GGA-PBEsol run on Cd1 Se2 Zn1 (P3m1) finished: ΔEf = -0.59 eV atom⁻¹
GGA-PBEsol run on Ge1 N4 Si1 Zn2 (Pc), -1.5% biaxial strain parallel to (010) finished: electron effective mass = 0.27 m₀
GGA-PBE run on O6 Ru1 Sn1 Sr2 (I4/m) (remark: not the ground state) finished: electronic DOS in a window of about ±0.2 eV centered on the Fermi energy = 0.423 states/eV per atom, spin polarization P close to the Fermi level = -99.67 %
GGA-PBEsol run on Ag1 Cu5 Pb2 (Amm2) finished: cell volume per atom = 15.8 Å^3/atom
LAK run on Hf1 S6 Sn2, two-dimensional (2D) nanosheet finished: electron affinity χ = 5.49 eV
rigid-ion Morse (force field) run on GeO2 (P42/mnm), on the lattice of TiO2 finished: B0 = 156 GPa; vs observed: GeO2 (rutile type, P42/mnm): bulk modulus = 265 GPa (K' fixed at 4, high-pressure X-ray diffraction)
PET-OMAD-S (machine-learned potential) run on Au2PbP2 (Cmcm), -0.75% biaxial strain in the (001) plane finished: total energy per atom referenced to zero strain = 1.325 meV per atom, average of the two in-plane principal stresses (tension taken as positive) = -1.376 GPa
GGA-PBEsol run on Cs1 F6 Hg1 Mn1 Rb1 (P4_2/mmc) finished: ΔEf = -2.29 eV atom⁻¹
PBE+D3(BJ) run on AlPS2Te2 (C2) finished: lowest zone-center optical phonon frequency (negative if imaginary) = 48.40 cm^-1
vdW-DF run on Cd1 O2 Sn1 (P4mm), constrained to the SnZnO2 lattice (remark: doubtful) finished: electron effective mass = 0.42 m₀
HSE06@PBE run on S1 Se2 Te1 W2 (Cm), +3.6% shear, axes [001] and [010] finished: theoretical band gap = 1.26 eV
GGA-PBEsol run on Hf3 N4 Ti1 (R-3m), +2% biaxial strain parallel to (0001) finished: out-of-plane strain normal to (0001) = -1.674 %